When a substitutional Zn impurity at the Nb site (12-fold site) in B₂Nb₃ (space group P4/mbm, #127) (1 out of 18) is calculated with BEEF-vdW, the density of electronic states g(E) within roughly 0.4 eV on either side of the Fermi level is 0.345 states/eV per atom.
When a neutral Ba-on-Zr antisite defect (site 2 of 3) in Ba₂O₁₃Zr₆ (space group C2/m, #12) (42 atoms/cell) is calculated with r2SCAN+rVV10, the density of electronic states g(E) within roughly 0.4 eV on either side of the Fermi level is 0.136 states/eV per atom.
We ran r2SCANh on a substitutional Hg impurity at the Li site (9-fold site) in α-trilithium antimonide (x_Hg = 4.17%) (remark: doubtful) and found that its total spin magnetic moment of the cell is 0.250 Bohr magnetons and its maximum site-projected spin moment is 0.032 Bohr magnetons.
We ran SCAN+rVV10 on a free-standing 2D crystal of MoS₃SeW (space group C2/m, #12) (3-layer) and found that its hole conductivity effective mass (directional harmonic mean) is 0.837 m_0.
We ran rev-vdW-DF2 on a thin (001)-oriented layer of BaCuSe₂ (~9 Å thick, indexed on the ordered crystal's axes, outermost Se replaced by S) and found that its density of electronic states g(E) within roughly 0.2 eV on either side of the Fermi level is 0.259 states/eV per atom.
When a thin (001)-oriented layer of HfO₈Ti₂V (with a thickness of about 10 Å, orientation given in the ordered crystal's own axes) is calculated with DFT-PBEsol, the electron work function is 5.41 eV.
When N₃Zr₄ (space group I4/mmm, #139) is calculated with DFT-r2SCAN, the density of electronic states g(E) within roughly 0.2 eV on either side of the Fermi level is 0.469 states/eV per atom.
When the (001) facet of CaCs₂F₄ (space group I4/mmm, #139) (22.1 Å thin film) is calculated with DFT (LDA) (remark: doubtful: it includes the strain energy of another functional's geometry), the specific surface energy is 0.24 J m-2.
When the (110) facet of Cr₈V (space group I4/mmm, #139) (12.0 Å thin film) is calculated with HSE12s, the computed energy gap is 0.00 eV.
When the (100) facet of Ag₅Pt₆ (space group C2/m, #12) (22.1 Å thin film) is calculated with DFT-HSE06 (remark: doubtful: the k-mesh, or the interpolation on it, may be too coarse), the electron work function is 5.27 eV.
When a substitutional P impurity at the As site (site 2 of 2) in As₃Cs₂Mo₃ (space group P-6m2, #187) (1 out of 12) is calculated with PBEsol+DMFT, the maximum PM-phase persistent d-shell moment is 0.148 Bohr magnetons and the maximum equal-time d-shell moment is 1.783 Bohr magnetons.
When a substitutional Se impurity at the P site in filled skutterudite Fe₄P₁₂Y (x_Se = 4.17%) is calculated with DFT-HSE06, the density of electronic states g(E) within roughly 0.4 eV on either side of the Fermi level is 0.165 states/eV per atom.
We ran DFT-r2SCAN on a substitutional Zr impurity at the Hf site in Cr₃Hf₂W (space group R-3m, #166) (x_Zr = 25%) and found that its lattice constant a is 5.075 Å, its c-axis length is 12.61 Å, its avg. dopant–NN distance (16 neighbors) is 3.027 Å and its volume change per atom is 0.557 %.
When the (100) facet of GeMnZr (space group I4/mmm, #139) (11.3 Å thin film) is calculated with DFT-PBEsol, the density of electronic states g(E) within roughly 0.2 eV on either side of the Fermi level is 0.770 states/eV per atom, the spin polarization near the Fermi level is -2.19 % and the maximum site-projected spin moment is 2.982 Bohr magnetons.
When CdO₃Zn₂ (space group Pm, #6) is calculated with BLYP, the computed largest E_g near the Fermi energy is 0.386 eV and the computed energy separation between the highest filled and lowest empty states is 0.386 eV.
We ran TASK on a substitutional O impurity at the S site (site 1 of 3) in wurtzite-stannite CdCu₂S₄Si (1 out of 16) and found that its computed largest E_g near the Fermi energy is 2.142 eV and its computed energy separation between the highest filled and lowest empty states is 2.142 eV. Experimentally, undoped CdCu2S4Si (orthorhombic, Pmn21) has a band gap of 2.45 eV.
We ran DFT-PBEsol on BiIr₂O₆ (space group P-31m, #162) (remark: not the ground state) and found that its min. optical phonon freq. at Γ (imag. as negative) is 67.68 cm-1.
We ran PET-MAD-S 1.6+D3(BJ) (machine-learned potential) on Bi₂SbScSe₆ (space group Cm, #8) and found that its cell volume per atom is 27.2 Å^3/atom.
We ran M06-2X on S₂Sb₆Se₃Te₄ (space group P1, #1) (remark: doubtful) and found that its computed largest E_g near the Fermi energy is 2.055 eV and its computed energy separation between the highest filled and lowest empty states is 2.055 eV.
When the (100) surface of CuNb2O6 (space group P-1) (10.9 Å film) is calculated with r2SCAN+D3(BJ) (remark: not the ground state), the ionization potential is 6.36 eV.
When the (10-11) facet of Mg₂Pt₃Sc₂ (space group R-3m, #166) (11.6 Å thin film) is calculated with DFT-HSE06 (remark: doubtful: it includes the strain energy of another functional's geometry), the specific surface energy is 1.47 J m-2.
We ran PBEsol+DMFT on the (110) surface of CrRu5Al4 (space group P4/mmm) (8.4 Å film) and found that its maximum PM-phase persistent d-shell moment is 2.660 Bohr magnetons and its maximum equal-time d-shell moment is 3.168 Bohr magnetons.
We ran DFT-PBEsol on a substitutional Hg impurity at the Zn site (site 2 of 2) in Cd₂MgO₅Zn₂ (space group Cm, #8) (1 out of 6) and found that its substitution energy is 2.51 eV.
When the (110) facet of Ca₂GaSr (space group P4/mmm, #123) (5.3 Å thin film) is calculated with DFT-r2SCAN, the average distance from each atom to its closest neighbor is 3.319 Å, the slab thickness d between the centres of the outermost atoms is 3.094 Å and the minimum distance between any two atoms is 3.061 Å.